Computed values

Compound	Space group	Method	net magnetization [μB per atom]
Ga3N4Y	P63mc	r²SCAN	0.00
NiO5Sn2	Cc	r²SCAN+U+rVV10	0.00